1L-ZrNCl/1L-PbI$_{2}$ by r2SCAN+rVV10 → E$_{bind}$ 9.59 meV Å⁻², interlayer separation 3.53 Å, interface dipole energy -0.0301 eV
SnS on ZnPS3 by r2SCAN+rVV10 → E$_{bind}$ 15.3 meV Å⁻², interlayer separation 3.44 Å, interface dipole energy 0.0769 eV
1L-MoTeS/1L-PtTeS by r2SCAN+rVV10 → E$_{bind}$ 16.9 meV Å⁻², interlayer separation 3.22 Å, interface dipole energy -0.123 eV
BiOCl on In2Se3-down by r2SCAN+rVV10 → E$_{bind}$ 11.2 meV Å⁻², interlayer separation 3.40 Å, interface dipole energy -0.0334 eV
GeBi2Te4 on HfNI by r2SCAN+rVV10 → E$_{bind}$ 14.7 meV Å⁻², interlayer separation 3.78 Å, interface dipole energy 0.108 eV
ZrS3 on SnS by r2SCAN+rVV10 → E$_{bind}$ 16.9 meV Å⁻², interlayer separation 3.39 Å, interface dipole energy 0.0854 eV
1L-MoSeTe/1L-ZrSSe by r2SCAN+rVV10 (remark: unreliable, as it has next to no gap) → E$_{bind}$ 15.9 meV Å⁻², interlayer separation 3.67 Å, interface dipole energy -0.326 eV
BiOCl on WSSe by r2SCAN+rVV10 → E$_{bind}$ 14.1 meV Å⁻², interlayer separation 3.44 Å, interface dipole energy -0.0351 eV
Mo0.5W0.5Se2 on WTeSe by r2SCAN+rVV10 → E$_{bind}$ 17.5 meV Å⁻², interlayer separation 3.54 Å, interface dipole energy -0.00535 eV
1L-TeO$_{2}$/1L-SnS$_{2}$ by r2SCAN+rVV10 → E$_{bind}$ 13.5 meV Å⁻², interlayer separation 3.12 Å, interface dipole energy -0.0300 eV
1L-ZrS$_{2}$/1L-PtTeS by r2SCAN+rVV10 → E$_{bind}$ 14.4 meV Å⁻², interlayer separation 3.22 Å, interface dipole energy -0.0375 eV
1L-PtS$_{2}$/1L-InSe by r2SCAN+rVV10 → E$_{bind}$ 12.8 meV Å⁻², interlayer separation 3.32 Å, interface dipole energy 0.0561 eV
1L-CH/1L-W$_{0.75}$Mo$_{0.25}$Se$_{2}$ by r2SCAN+rVV10 → E$_{bind}$ 15.1 meV Å⁻², interlayer separation 2.84 Å, interface dipole energy -0.0760 eV
1L-HfSeS/1L-GaGeTe by r2SCAN+rVV10 → E$_{bind}$ 13.3 meV Å⁻², interlayer separation 3.52 Å, interface dipole energy 0.127 eV
1L-ZnPS$_{3}$/1L-InSe by r2SCAN+rVV10 → E$_{bind}$ 12.4 meV Å⁻², interlayer separation 3.52 Å, interface dipole energy -0.0377 eV
1L-PtSTe/1L-ZrNBr by r2SCAN+rVV10 (remark: unreliable, as it has next to no gap) → E$_{bind}$ 13.5 meV Å⁻², interlayer separation 3.73 Å, interface dipole energy 0.0692 eV
1L-WSeTe/1L-PdSe$_{2}$ by r2SCAN+rVV10 → E$_{bind}$ 16.4 meV Å⁻², interlayer separation 3.51 Å, interface dipole energy -0.176 eV
1L-HfSe$_{3}$/1L-GaS by r2SCAN+rVV10 → E$_{bind}$ 14.5 meV Å⁻², interlayer separation 3.53 Å, interface dipole energy -0.00655 eV
1L-ZrNI/1L-MoSe$_{2}$ by r2SCAN+rVV10 → E$_{bind}$ 15.9 meV Å⁻², interlayer separation 3.67 Å, interface dipole energy -0.0760 eV
1L-PtTeS/1L-SnSb$_{2}$Te$_{4}$ by r2SCAN+rVV10 (remark: unreliable, as it has next to no gap) → E$_{bind}$ 17.0 meV Å⁻², interlayer separation 3.27 Å, interface dipole energy 0.699 eV
ZrSe2 on PtSSe by r2SCAN+rVV10 → E$_{bind}$ 14.6 meV Å⁻², interlayer separation 3.43 Å, interface dipole energy 0.0846 eV
1L-arsenene/1L-Bi$_{2}$Te$_{3}$ by r2SCAN+rVV10 → E$_{bind}$ 13.3 meV Å⁻², interlayer separation 3.57 Å, interface dipole energy 0.00239 eV
Sb2Te3 on HfSSe by r2SCAN+rVV10 → E$_{bind}$ 14.5 meV Å⁻², interlayer separation 3.49 Å, interface dipole energy -0.149 eV
1L-GaS/1L-GeSe by r2SCAN+rVV10 → E$_{bind}$ 15.8 meV Å⁻², interlayer separation 3.45 Å, interface dipole energy -0.0631 eV